DFT results

TlInSeCl6 in I-4, -2.4% uniaxial strain along [001], other dimensions held / DFT (PBEsol) / strain energy per atom 1.408 meV/atom / uniaxial stress σ (positive in tension) -0.761 GPa
HfSiO4 in I41/amd, -1% uniaxial strain along [110] / r2SCAN meta-GGA / strain energy per atom 0.576 meV/atom / uniaxial stress σ (positive in tension) -1.705 GPa